[r2SCAN+rVV10] α-cristobalite SiO2(101) with 4.9 single silanols per nm², band of the symmetric In-C stretch of CH3 bonded to In (one mode per cell) at the reacting site after the step Hf-O-H* + InMe3 → Hf-O-InMe2* + CH4 (earlier: HfCl4 binds at O-H and loses Cl as HCl, then H2O replaces the grafted group's Cl with OH, releasing HCl (three times)), 1.6 nm² cell (remark: the product may have lower forms): mean length of the bonds involved in the stretch = 2.140 angstrom, longitudinal Cartesian force constant between the bonded atoms = 10.4 eV/Å²